Calculated properties

Compound	System	Theory	Remark	log10 of the Cu(111)/SiO2 uptake rate ratio at 250 °C
bare Cu(111) versus amorphous SiO2 with 4.1 OH per nm²	initial uptake of TaCl5 with no inhibitor, precursor at 10 Pa	transition-state theory on r²SCAN+rVV10 (no better than guessing on published processes)	this method missed its lab check on sticking probabilities; first steps on ideal surfaces, not a film's selectivity; one patch of a glass that a learned potential made; the slab has a lower form; this approach missed its lab check on selectivity	0.0